{"compound": "CsLuTi2O6", "space_group": "No. 38", "method": "mBJ", "hole mass (harmonic mean over directions) [m_e]": 1.868}